Simulation summary

Within r2SCAN meta-GGA, VRuP2 [Pmc21] is found to have a field gradient Vzz (V) of 2.97 ×10²¹ V/m², a field gradient's asymmetry (V) of 0.87, a quadrupole coupling size (V) of 3.73 MHz, a highest NQR line (V) of 0.734 MHz, a field gradient Vzz (Ru) of 6.92 ×10²¹ V/m² and a field gradient's asymmetry (Ru) of 0.63.

AgCoPtO4 [Imma] was studied in r²SCAN+U, where its field gradient Vzz (Ag) equals 7.15 ×10²¹ V/m², its field gradient's asymmetry (Ag) equals 0.99, its field gradient Vzz (Co) equals 3.15 ×10²¹ V/m², its field gradient's asymmetry (Co) equals 0.05, its quadrupole coupling size (Co) equals 31.9 MHz and its highest NQR line (Co) equals 6.84 MHz.